First-principles data

the reaction Ir(EtCp)(cod)(g) + AlI3(g) + 9/2 H2(g) → IrAl(s) + 15/2 C2H4(g) + 3/2 I2(g) (cod: 1,5-cyclooctadiene) was studied in RPBE//rev-vdW-DF2 (remark: this method missed its lab check, putting depositions too far uphill), where its ΔE$_{elec}$ of reaction equals 1.46 eV, its ΔG$_{rxn}$ (200 °C, each gas at 1 bar) equals -1.07 eV, its ΔG$_{rxn}$ (300 °C, each gas at 1 bar) equals -1.66 eV and its ΔG$_{rxn}$ (400 °C, each gas at 1 bar) equals -2.23 eV.

the reaction Pt(CH3)2(cod)(g) + SiH4(g) → PtSi(s) + 2 CH2CHCCH(g) + 4 H2(g) + 2 CH3(g) (cod: 1,5-cyclooctadiene) was studied in RPBE//rev-vdW-DF2 (remark: this method missed its lab check, putting depositions too far uphill), where its ΔE$_{elec}$ of reaction equals 6.44 eV, its ΔG$_{rxn}$ (200 °C, each gas at 1 bar) equals 1.00 eV, its ΔG$_{rxn}$ (300 °C, each gas at 1 bar) equals 0.06 eV and its ΔG$_{rxn}$ (400 °C, each gas at 1 bar) equals -0.90 eV.

Within optB88-vdW//rev-vdW-DF2, the reaction TiBr4(g) + 3/2 SiH3Cl(g) → TiSi(s) + 1/2 SiHCl3(g) + 4 HBr(g) (remark: this method missed its lab check, putting depositions too far uphill) is found to have a ΔE$_{elec}$ of reaction of 3.50 eV, a ΔG$_{rxn}$ (200 °C, each gas at 1 bar) of 2.30 eV, a ΔG$_{rxn}$ (300 °C, each gas at 1 bar) of 2.08 eV and a ΔG$_{rxn}$ (400 °C, each gas at 1 bar) of 1.85 eV.

the reaction 1/2 [RhCl(CO)2]2(g) + 1/6 B2H6(g) → Rh(s) + 1/3 BCl3(g) + 2 CO(g) + 1/2 H2(g) was studied in RPBE//rev-vdW-DF2 (remark: this method missed its lab check, putting depositions too far uphill), where its ΔE$_{elec}$ of reaction equals 1.28 eV, its ΔG$_{rxn}$ (200 °C, each gas at 1 bar) equals -0.30 eV, its ΔG$_{rxn}$ (300 °C, each gas at 1 bar) equals -0.59 eV and its ΔG$_{rxn}$ (400 °C, each gas at 1 bar) equals -0.87 eV.

the reaction 4 Cu(s) + O2(g) → 2 Cu2O(s) was studied in RPBE//rev-vdW-DF2 (remark: not checked against measurements), where its ΔE$_{elec}$ of reaction equals -1.99 eV, its ΔG$_{rxn}$ (200 °C, each gas at 1 bar) equals -1.24 eV, its ΔG$_{rxn}$ (300 °C, each gas at 1 bar) equals -1.10 eV and its ΔG$_{rxn}$ (400 °C, each gas at 1 bar) equals -0.95 eV.

Within r²SCAN+rVV10//rev-vdW-DF2, the reaction WCl5(g) + 2 SiCl4(g) + 13/2 H2(g) → WSi2(s) + 13 HCl(g) (remark: this method missed its lab check, putting depositions too far uphill) is found to have a ΔE$_{elec}$ of reaction of 6.05 eV, a ΔG$_{rxn}$ (200 °C, each gas at 1 bar) of 3.51 eV, a ΔG$_{rxn}$ (300 °C, each gas at 1 bar) of 2.97 eV and a ΔG$_{rxn}$ (400 °C, each gas at 1 bar) of 2.45 eV.

Within optB88-vdW//rev-vdW-DF2, the reaction PtSi(s) + Pt(CH2CHCH2)2(g) → Pt2Si(s) + 7/2 C(s) + 5/2 CH4(g) (remark: this method missed its lab check, putting depositions too far uphill) is found to have a ΔE$_{elec}$ of reaction of -4.94 eV, a ΔG$_{rxn}$ (200 °C, each gas at 1 bar) of -5.74 eV, a ΔG$_{rxn}$ (300 °C, each gas at 1 bar) of -5.89 eV and a ΔG$_{rxn}$ (400 °C, each gas at 1 bar) of -6.04 eV.

the reaction Ni(iPr-amd)2(g) + 3/2 SiH3Cl(g) → NiSi(s) + 2 CH3CH(CH3)NC(CH3)NC(CH3)CH3(g) + 1/2 SiHCl3(g) + 3 H2(g) (iPr-amd: N,N'-diisopropylacetamidinate) was studied in optB88-vdW//rev-vdW-DF2 (remark: this method missed its lab check, putting depositions too far uphill), where its ΔE$_{elec}$ of reaction equals -0.22 eV, its ΔG$_{rxn}$ (200 °C, each gas at 1 bar) equals -2.70 eV, its ΔG$_{rxn}$ (300 °C, each gas at 1 bar) equals -3.13 eV and its ΔG$_{rxn}$ (400 °C, each gas at 1 bar) equals -3.57 eV.

Within RPBE//rev-vdW-DF2, the reaction MoH2(EtCp)2(g) + 2 (CH3)2NNH2(g) → Mo(s) + 2 CH3NCH2(g) + 6 C2H4(g) + 2 HCN(g) (remark: this method missed its lab check, putting depositions too far uphill) is found to have a ΔE$_{elec}$ of reaction of 3.63 eV, a ΔG$_{rxn}$ (200 °C, each gas at 1 bar) of -2.70 eV, a ΔG$_{rxn}$ (300 °C, each gas at 1 bar) of -3.90 eV and a ΔG$_{rxn}$ (400 °C, each gas at 1 bar) of -5.08 eV.

the reaction Ti(CH3CH(CH3)O)4(g) + 3 Al(CH3CH(CH2)CH3)3(g) → Al3Ti(s) + 9 CH3C(CH2)CH3(g) + 4 CH3C(CH3)O(g) + 13/2 H2(g) was studied in rev-vdW-DF2 (remark: this method missed its lab check, putting depositions too far uphill), where its ΔE$_{elec}$ of reaction equals 11.85 eV, its ΔG$_{rxn}$ (200 °C, each gas at 1 bar) equals -1.18 eV, its ΔG$_{rxn}$ (300 °C, each gas at 1 bar) equals -3.48 eV and its ΔG$_{rxn}$ (400 °C, each gas at 1 bar) equals -5.78 eV.

Within RPBE//rev-vdW-DF2, the reaction Ni(CH2CHCH2)Cp(g) + 5 Al(CH3)3(g) → NiAl3(s) + 2 AlCp(g) + 13/2 C2H2(g) + 16 H2(g) (remark: this method missed its lab check, putting depositions too far uphill) is found to have a ΔE$_{elec}$ of reaction of 21.19 eV, a ΔG$_{rxn}$ (200 °C, each gas at 1 bar) of 8.42 eV, a ΔG$_{rxn}$ (300 °C, each gas at 1 bar) of 6.38 eV and a ΔG$_{rxn}$ (400 °C, each gas at 1 bar) of 4.31 eV.

Within rev-vdW-DF2, the reaction 2 Rh(acac)(CO)2(g) + 9 AlH(CH3)2(g) → Rh2Al9(s) + 2 CH3CCC(CH3)O(g) + 8 C2H2(g) + 6 CO(g) + 49/2 H2(g) (acac: acetylacetonate) (remark: this method missed its lab check, putting depositions too far uphill) is found to have a ΔE$_{elec}$ of reaction of 26.38 eV, a ΔG$_{rxn}$ (200 °C, each gas at 1 bar) of 6.10 eV, a ΔG$_{rxn}$ (300 °C, each gas at 1 bar) of 2.70 eV and a ΔG$_{rxn}$ (400 °C, each gas at 1 bar) of -0.72 eV.